Calculated properties

Within DFT (r2SCAN), PtAl₂ (platinum dialuminide) (space group Fm3̄m, no. 225) (C1 (fluorite) structure, fully relaxed tensile deformation in the [100] direction) is found to have a Young's modulus (at small strain) of 100 GPa.
The reaction [C2H3O2]* + WCl5 → Cl* + [C2H3O2]WCl4* at a full inhibitor layer of acetic acid (bound by AcOH → C2H3O2* + ½ H2; 7.4 per nm²), less one molecule per cell, on bare W(110) surface (1.48 nm² supercell) was studied in rev-vdW-DF2//r2SCAN+rVV10 (remark: not checked against measurements; a structure isn't fully relaxed; from a constrained structure, not a true saddle; the true top may be higher), where its transition-state energy (relative to the separated reactants) equals 1.05 eV.
gaseous Ga(CF3)2 (name: bis(trifluoromethyl)gallium) was studied in ωB97X-D3(BJ), where its zero-point energy equals 0.723 eV.
the aqueous cleavage of the Si-O bond of Si(OH)2-O in the ring Si(OH)2O(SiH2O) (a cluster model of strained SiO2) by acid hydrolysis with H3O⁺ (3 further explicit waters, etchant at 1 mol/L, associative path) was studied in ωB97M-V/C-PCM//B3LYP-D4 (remark: this method missed its lab check; probably too high, as the hydronium must stay beside the bond), where its Gibbs energy of the reactant complex relative to the separated reactants (25 °C) equals 37.3 kJ/mol, its Gibbs energy of the first transition state relative to the separated reactants (Si-O forms, 25 °C) equals 51.6 kJ/mol, its Gibbs energy of the first intermediate relative to the separated reactants (adduct, 25 °C) equals 53.7 kJ/mol, its Gibbs energy of the second transition state relative to the separated reactants (H transfer, 25 °C) equals 47.3 kJ/mol, its Gibbs energy of the second intermediate relative to the separated reactants (adduct, 25 °C) equals 44.2 kJ/mol and its Gibbs energy of the third transition state relative to the separated reactants (Si-O breaks and 3 H transfers, 25 °C) equals 51.5 kJ/mol.
Within RPBE//rev-vdW-DF2, the reaction Ni(CH2CHCH2)2(g) + SiH3N(CH3)2(g) → NiSi(s) + 2 CH3CHCH2(g) + HN(CH3)2(g) (remark: this method missed its lab check, putting depositions too far uphill) is found to have an electronic reaction energy of -2.56 eV, a reaction free energy with each gas at 1 bar (200 °C) of -3.10 eV, a reaction free energy with each gas at 1 bar (300 °C) of -3.25 eV and a reaction free energy with each gas at 1 bar (400 °C) of -3.40 eV.
Within binary-encounter-Bethe (BEB) theory on Hartree-Fock orbitals with an ωB97M-V threshold, gaseous TaI (name: tantalum monoiodide) (remark: not checked against measurements; Hartree-Fock's electronic state may differ from DFT's; a ground state's spin is unsure) is found to have an electron-impact ionization rate coefficient (Maxwellian electrons, kT = 2 eV) of 1.3e-15 m³/s, an electron-impact ionization rate coefficient (Maxwellian electrons, kT = 3 eV) of 7.2e-15 m³/s, an electron-impact ionization rate coefficient (Maxwellian electrons, kT = 5 eV) of 3.3e-14 m³/s and an electron-impact ionization rate coefficient (Maxwellian electrons, kT = 10 eV) of 1.2e-13 m³/s.
an adsorbed tantalum cluster of 4 atoms on clean MgO(100) (not reacted with the substrate) was studied in DFT (PBEsol) (remark: the same calculation in r2SCAN+rVV10 missed its lab check), where its energy of the heaped or upright form less the flat-lying form equals 1.01 eV.
An O atom (bonded to 2 In and 1 Ga; 3.12 Å from the defect) at interstitial H (charge -1; as H on metal; nearest metals Ga at 1.7 Å, In at 2.0 Å, Ga at 3.3 Å, In at 3.3 Å and In at 3.4 Å) in amorphous In-Ga-O with In:Ga = 1:1 was studied in DFT (r2SCAN) (remark: not checked against measurements; a learned potential made the glass; usually not the lowest form at this charge; without the cell's charged background, about 0.2 eV higher per unit of positive charge; with the core hole its sign may differ), where its initial-state O 1s binding-energy shift (relative to its element's mean in the defect-free film) equals -0.35 eV and its initial-state O 1s binding-energy shift (relative to the same atom without the defect) equals -0.06 eV.
face-centered cubic gold (single-crystalline, specularity parameter p = 0, average over crystal orientations) was studied in RPBE + a Boltzmann size-effect model, where its thin-film resistivity at 295 K (5 nm thick) equals 10.9 μΩ cm, its thin-film resistivity at 295 K (10 nm thick) equals 7.34 μΩ cm, its thin-film resistivity at 295 K (20 nm thick) equals 5.37 μΩ cm and its thin-film resistivity at 295 K (50 nm thick) equals 4.09 μΩ cm.
Within HSE06 ΔSCF on r2SCAN geometries, As(In) in zinc-blende indium phosphide (space group F4̄3m, no. 216) (charge 0, atom: P with 1 As at 2.51 Å and 3 In at 2.57 Å, 2.5 Å from the defect) (remark: such values missed their lab check, which had only other elements; one k-point can split like atoms by about 0.3 eV) is found to have a core-level P 2p binding-energy shift (relative to the perfect crystal) of 0.00 eV.
the gas-phase reaction B(OMe)3 + NH3 → B(NH2)(OMe)2 + MeOH was studied in r2SCAN-D4//PBE0-D3(BJ) (remark: not checked against measurements), where its reaction enthalpy at 298 K equals 36.7 kJ/mol.
A surface O atom (bonded to 2 Si; 2.9 Å below the surface's top heavy atom; one of 8 alike) of α-cristobalite SiO₂(101) with 4.9 Q³ silanols/nm² was studied in r2SCAN+rVV10, where its shortest bond length O-Si equals 1.62 Å and its longest bond length O-Si equals 1.63 Å.